Computed values

## ZnIr2Te4 (Fd-3m), at 300 kelvin
r2SCAN+rVV10 results
κph: 13 W m⁻¹ K⁻¹
isotopically pure lattice thermal conductivity: 14 W m⁻¹ K⁻¹
lattice thermal conductivity including grain-boundary scattering (100 nm grains): 5.1 W m⁻¹ K⁻¹
lattice thermal diffusivity: 8.3 mm²/s
isochoric heat capacity Cv: 1.58 MJ/(m³ K)
heat-capacity-weighted anharmonic phonon linewidth as a percentage of frequency: 0.43

## CdGaSbS (R3m)
r2SCAN+rVV10 and r2SCAN results
square of the largest thickness-shear coupling factor k: 0.1 %
maximum clamped-film piezoelectric constant e31,f: 0.07 C/m2
maximum harvesting FOM (e31,f)²/(ε_0ε_r): 0 GPa

## LiLa2FeO6 (R-3)
r2SCAN+U results
root-mean-square displacement of Li along one axis at 298 K: 0.102 Å
root-mean-square displacement of La along one axis at 298 K: 0.077 Å
root-mean-square displacement of Fe along one axis at 298 K: 0.059 Å
root-mean-square displacement of O along one axis at 298 K: 0.094 Å

## Mg3Cr2Si3O12 (Ia-3d)
r2SCAN+U and HSE06 results
maximum polar-mode LO frequency ωLO: 1030 cm^-1